Simulation summary

Al5WTi2 in No. 25, -2% equibiaxial strain in (001) by EAM (force field) → energy relative to the unstrained cell 2.502 meV/atom, mean in-plane stress, positive in tension -1.271 GPa